Calculated properties

[DFT-r2SCAN] InGaZnO4 in a low-density amorphous state at 4.75 g/cm³, 9 O atoms (those within 4 Å of the defect) at an O vacancy (charge +2; the missing O was bonded to 1 In, 1 Ga and 1 Zn; nearest metals Zn at 2.3 Å, In at 3.3 Å, Ga at 3.3 Å and In at 3.6 Å) (remark: not checked against measurements; a learned potential made the glass; without the cell's charged background, about 0.2 eV higher per unit of positive charge): average initial-state O 1s BE shift vs. the same atoms in the defect-free cell = 0.15 eV